First-principles data

- interstitial O atom beneath the Rh(111) surface, O adlayer at 10.6 at./nm² (6 at./cell), most weakly held atom buried at its energetically preferred site 2.15–4.3 Å down, rest of the layer still on the surface: RPBE on rescaled rev-vdW-DF2 geometries (remark: the same calculation in rev-vdW-DF2 missed its lab check on pure metals) energy difference ΔE with respect to O at the surface adsorption site 2.16 eV
- subsurface interstitial O under the Al/Rh-terminated RhAl(110) surface, the most weakly bound atom of an adsorbed layer of 5.3 O atoms/nm² (4 per cell), with the others left on the surface, most stable site up to 2.15 Å deep: RPBE on rescaled rev-vdW-DF2 geometries (remark: the same calculation in rev-vdW-DF2 missed its lab check on pure metals) energy difference ΔE with respect to O at the surface adsorption site 2.32 eV
- oxygen interstitial in the subsurface region of tetragonal WSi₂(112) (Si-terminated), O adlayer at 4.8 at./nm² (4 at./cell), most weakly held atom buried at its energetically preferred site 2.15–4.3 Å down, rest of the layer still on the surface: BEEF-vdW on rescaled rev-vdW-DF2 geometries (remark: the same calculation in rev-vdW-DF2 missed its lab check on pure metals) energy difference ΔE with respect to O at the surface adsorption site 4.38 eV